Simulation summary

Within r²SCAN, NaInSTe (space group Cc) is found to have an average electron effective mass of 0.26 m₀.